freestanding 1LG, recoil ejection of C from the surface, one recoil event of 21.82 eV, momentum normal to the surface and toward the vacuum, outermost C held to the surface by 3 C–C bonds, 3.91 nm² cell at 0 K / r2SCAN molecular dynamics / local magnetic moment in the atomic spheres of the C at 36.93 fs: 1.00 μ_B / local magnetic moment in the atomic spheres of the C at 47.67 fs: 1.03 μ_B
amorphous-phase Zr2Al2O7, reaction Zr-O + H2 → Zr-H + H-O of one molecule with one Zr-O bond, one typical site: 2.17 Å bond, attacked Zr with 7 O neighbors, leaving O with 1 Al and 2 Zr neighbors, angles to the bond 97° and 107° / r2SCAN on r2SCAN+rVV10 geometries (remark: the same calculation in r2SCAN+rVV10 missed its lab check on reaction energies; a learned potential made the glass; other bonds change too; the search is unsure in glasses with a metal; the attacked bond doesn't fully break) / energy of reaction from the separated gas molecule and glass, negative when energetically favored: 1.92 eV
molybdenum (Im-3m), (100) cleavage through a layer of substitutional Nb on Mo sites, Nb areal density 2.52 nm⁻², i.e. 1 per 4 in-plane primitive cells, uncharged cell, interlayer spacing 1.58 Å at the cut / DFT (r2SCAN) (remark: may be of another magnetic state; r2SCAN probably overstates the clean faces' magnetism) / rigid decohesion energy at an opening of 0.25 Å: 0.426 J m-2 / rigid decohesion energy at an opening of 0.45 Å: 1.157 J m-2 / rigid decohesion energy at an opening of 0.65 Å: 1.992 J m-2 / rigid decohesion energy at an opening of 0.9 Å: 3.024 J m-2 / rigid decohesion energy at an opening of 1.4 Å: 4.718 J m-2 / rigid decohesion energy at an opening of 2.2 Å: 6.289 J m-2
amorphous phase of In-Ga-Zn-O with 3:1:1 cation stoichiometry, H atom (neighbours In at 1.74 Å (which has 4 O); nearest O at 2.46 and 2.78 Å; H at 2.26 Å) at an O vacancy holding two H (charge 0; as two H on metals; the missing O was bonded to 1 In and 2 Ga; nearest metals Ga at 2.0 Å, Ga at 2.2 Å, In at 2.7 Å, In at 3.4 Å and In at 3.6 Å) / DFT (r2SCAN) (remark: such values missed their lab check, which had only other elements; a learned potential made the glass) / ²H quadrupole coupling C_Q (eQV_zz/h): 0.056 MHz / quadrupole asymmetry parameter η: 0.12
single-silanol-terminated (101) surface of α-cristobalite SiO2 with a hydroxyl density of 4.9 nm⁻², etch step (*O)3SiF + H2O(g) → (*O)2SiF(OH) + *OH (H2O breaking the Si-O back bond; biaxially strained by -2%), cell area 1.57 nm² / HSE06-D3(BJ)//r2SCAN+rVV10 with a CCSD(T) cluster correction (remark: r2SCAN+rVV10 missed its lab check on barriers; a higher saddle may lie on the way) / activation energy from the adsorbed state: 2.01 eV / ETS (relative to separated reactants): 1.36 eV / energy barrier for the reverse reaction: 1.26 eV
(111) surface of TiN with a full oxygen overlayer where the next nitrogen layer would lie and hydrogen on every third oxygen atom, C atom (in a molecule with no bond to the surface; bonded to 3 H and O) of intact adsorbed MeOH, surface coverage 1.08 nm⁻² / r2SCAN ΔSCF on r2SCAN+rVV10 geometries (remark: its lab check passed, but had no case like this; an idealized termination; the hole is probably overscreened in this small cell; a charge-transfer final state, so the main line may lie higher) / EB(C 1s) (EF = 0, calibrated to one experimental line): 287.50 eV
the reaction Si2H6* → 2 SiH3* on Si-terminated tetragonal MoSi2(112) precovered with 19.4 Mo per nm², 1.24 nm² cell / optB88-vdW//rev-vdW-DF2 (remark: the same calculation in rev-vdW-DF2 missed its lab check on clean surfaces' barriers; the surface itself rearranges; the layer rearranges into a lower form than its reference; the path may rise further; only an estimate, as no saddle converged; further bonds break past the saddle) / apparent activation energy relative to the gas-phase reactant: -2.91 eV
amorphous phase of In-Ga-Zn-O with 2:1:3 cation stoichiometry, Zn atom (bonded to 4 O at 1.93 to 2.00 Å), non-defective cell, melt-quench realization 6 / HSE06 on r2SCAN geometries (remark: such values missed their lab check; a learned potential made the glass) / ⁶⁷Zn quadrupole coupling constant (C_Q): -20.9 MHz
Si at the Σ13 (431)[-111] symmetric tilt grain boundary in bcc W, most stable site, one solute atom per 1.02 nm² / DFT (r2SCAN) / shortest Si-W distance from the solute: 2.50 angstrom / Q_Bader(Si solute): -0.58 e / site volume of the Si solute from Voronoi tessellation: 15.5 Å^3
amorphous ternary oxide containing gallium and zinc in a mole ratio of 2 to 1, O atom (bonded to 2 Ga and 1 Zn; 3.73 Å from the defect) at an O vacancy holding two H (charge 0; as two H on metals; the missing O was bonded to 2 Ga and 1 Zn; nearest metals Ga at 1.7 Å, Ga at 1.9 Å, Zn at 2.0 Å, Zn at 3.0 Å and Ga at 3.1 Å) / HSE06 on r2SCAN geometries (remark: such values missed their lab check; a learned potential made the glass) / ¹⁷O quadrupole coupling C_Q (eQV_zz/h): 5.45 MHz
AlCpI adsorbed on Al-terminated Ni2Al3(10-11) / r2SCAN+rVV10//rev-vdW-DF2 (remark: the same calculation in rev-vdW-DF2 missed its lab check) / formation energy taking Al(s), CH4(g), HI(g) and H2(g) as the reference states: 3.69 eV
Cp adsorbed on Ni/Si-terminated NiSi(111) precovered with 10.4 O per nm², supercell area of 1.16 nm² / r2SCAN+rVV10//rev-vdW-DF2 (remark: the same calculation in rev-vdW-DF2 missed its lab check on clean surfaces; the layer has a lower arrangement that the search missed; the search may have missed a lower arrangement of the layer; may include a further rebuilding of the surface) / reaction energy of formation from gaseous CH4 and gaseous H2: 6.07 eV / change in adsorption energy relative to the clean surface (positive = weaker binding): 1.32 eV
reaction Rh(C2H4)2(acac)* → Rh(CH3C(O)CHC(CH2)O)(C2H4)2* + H* on Rh(111) precovered with 10.2 Si per nm², 1.57 nm² cell, acac: acetylacetonate / RPBE//rev-vdW-DF2 (remark: the surface itself rearranges; a bond is so stretched that an adsorbate may be little more than its pieces; an adsorbed state may be short-lived) / energy barrier for the surface reaction from the adsorbed initial state: 1.18 eV
amorphous phase of In-Ga-Zn-O with 4:1:1 cation stoichiometry, O atom (bonded to 4 In; to 3 In and 1 Zn without the defect; 2.35 Å from the defect) at an O vacancy with one H 2.6 Å away (charge -1; as H on metal; the missing O was bonded to 3 In and 1 Zn; the metals nearest to the vacant site are Ga at 1.7 Å, In at 1.7 Å, In at 2.5 Å, In at 2.9 Å and Zn at 3.2 Å) / LAK on r2SCAN geometries (remark: such values missed their lab check; a learned potential made the glass; metals trap two of the electrons, and in HSE06 such forms are almost never as stable as charge +1) / ¹⁷O quadrupole coupling C_Q (eQV_zz/h): -2.07 MHz
ordered Hf0.5Zr0.5O2 (Pc), substitutional La impurity at the Zr site adjacent to a substitutional Y impurity at the Zr site, ordered alloy, lowest-energy configuration for each charge state / DFT (r2SCAN) (remark: the pair may not be bound; not checked against measurements) / relaxation volume at charge -2, Fermi level at the top of the valence band: 21.3 Å^3 / relaxation volume of the defect with charge -2, electron chemical potential at the CBM: 17.1 Å^3 / dΔE_f/dε for (001) in-plane biaxial strain (positive in tension), q = -2, εF = 0 at the VBM: -348 meV/% / dE^f/dε under [100] uniaxial tension, charge state -2, EF = EV: -45 meV/%
the aqueous cleavage of the P-O bond of PO(OH)2-OPO(OH)2 (a cluster model of phosphosilicate glass) by H3PO4, 3 further explicit waters, etchant at 1 mol/L, associative path / ωB97M-V/C-PCM//B3LYP-D4 (remark: this method missed its lab check) / largest free energy barrier at 25 °C measured from the reactants or any preceding minimum: 101.9 kJ mol⁻¹ / log10 k (Eyring, per bond, k in s⁻¹, 25 °C, 1 M etchant): -5.1